[DFT-LDA] PdAl (space group #166): volume = 13.8 Å³/atom
[PBEsol+DMFT] LuNi4Sn (space group #216): calculated band gap = 0.00 eV